First-principles data

Formula  Space group  experiment  Theory  Calculated band gap [eV]
tetragonal Hg3In2As4Se12  #112  -  HSE06 hybrid DFT  2.27
Sr16CuHf15O45F3  R3  -  HSE06 hybrid DFT  3.46
orthorhombic GeTa2Te4  #58  -  r2SCAN+rVV10  0.33
BaGa2Te4  Cccm  -  r2SCAN+rVV10  0.82
hexagonal KAgTe  #194  -  HSE06 hybrid DFT  1.42
SrBi2O6  P-31m  optical gap = 2.0 eV (diffuse reflectance)  r2SCAN+rVV10  1.77
Ti8P9  P63/mmc  -  r2SCAN meta-GGA  0.00
monoclinic lanthanum sulfochloride (LaSCl)  #14  -  HSE06 hybrid DFT  3.90
orthorhombic ScAlSe3  #62  -  HSE06 hybrid DFT  2.65
Ru2TiGe  P4/mmm  -  HSE06 hybrid DFT  0.00
orthorhombic LuZr2As3  #69  -  r2SCAN meta-GGA  0.00
CdAlAsS  Pmn21  -  G0W0 with spin-orbit coupling  2.42
trigonal Sr7Al2Se9  #149  -  r2SCAN+rVV10  2.13
triclinic CsK6Lu7Hf5O24  #2  -  r2SCAN meta-GGA  4.61
tetragonal Li2BaGeS4  #121  band gap = 3.66 eV (tetragonal)  G0W0 with spin-orbit coupling  4.07
tetragonal BaMgSbF  #129  -  HSE06 with spin-orbit coupling  1.53